DFT (PBEsol) gives the band of the Si-H stretch of SiH bonded to three Si (2 modes per cell) at the reacting site after the step SiH3CH3(g) → SiH2CH3* + H* (at two bonded surface atoms (bare Si and bare Si)) on Si(110) slab with H atoms on the remaining surface sites (1.3 nm² per periodic cell) (remark: the product may have lower forms) an intensity-weighted mean harmonic frequency of 2075 cm-1. DFT (PBEsol) gives the band of the Si-O stretch of OH bonded to Si (mixed with the motion of the slab's own bonds; the 3rd highest in wavenumber of 3 such; one mode per cell) at the reacting site after the step O-H* + Si(nPr)(OMe)3 → O-Si(nPr)(OMe)2* + MeOH on OH-terminated α-cristobalite SiO2(101) with 4.9 single Si-OH groups per nm² (1.6 nm² per periodic cell) (remark: such values missed their lab check in r2SCAN+rVV10; the product may have lower forms) a harmonic frequency of 891 cm-1. r2SCAN+rVV10 predicts that a loss peak (mostly the antisymmetric N-H stretch of hydrogen-bonded NH2 bonded to Hf and Si) in the infrared difference spectrum (after less before, reacting groups only, field normal to the surface, 20 cm-1 line width) of the step N-HfCl3* + NH3 → N-HfCl2(NH2)* + HCl (earlier: HfCl4 binds at N-H and loses Cl as HCl) on β-Si3N4(0001) with 6.0 NH2/nm² and 6.0 NH/nm² (1.5 nm² per periodic cell) (remark: such values missed their lab check in r2SCAN+rVV10; the product may have lower forms) has a harmonic frequency of 3472 cm-1. PBEsol at r2SCAN's lattice gives a N–Ta defect pair (N(i)–Ta(Hf)) in baddeleyite-type HfO2 (charge 0, at a 3-fold site of O, C1 symmetry, local vibrational mode: the only one, mainly a stretch of O-N) (remark: its lab check passed, but had no case like this) a harmonic vibrational frequency of 926 cm-1.